[r2SCAN+rVV10//rev-vdW-DF2] reaction SiF* + H* → HF* + Si* on Si-terminated hexagonal MoSi2(10-11) (remark: the same calculation in rev-vdW-DF2 missed its lab check): activation barrier from the separately adsorbed reactants = 2.23 eV
[RPBE//rev-vdW-DF2] surface reaction CH3C(O)O(ads) + O(ads) → CH2C(O)O(ads) + OH(ads) on Rh(211): activation barrier from the separately adsorbed reactants = 2.14 eV
[r2SCAN+rVV10//rev-vdW-DF2] the reaction Ti(CH3CH(CH3)O)* + H* → Ti* + CH3CH(CH3)OH* on Si-terminated C54-TiSi2(111) (remark: the same calculation in rev-vdW-DF2 missed its lab check; the saddle is only one stage's, and another may be higher; DFT didn't follow the whole path): activation barrier from the separately adsorbed reactants = 1.88 eV
[optB88-vdW//rev-vdW-DF2] reaction Ru(cymene)(chd)* + O* → Ru(chd)* + cyclo[C(CH(CH3)2)CH(O)CHC(CH3)CHCH]* on Ru(0001), chd: 1,3-cyclohexadiene, cymene: p-cymene (remark: the same calculation in rev-vdW-DF2 missed its lab check; only an estimate, as no saddle converged): activation barrier from the separately adsorbed reactants = 1.50 eV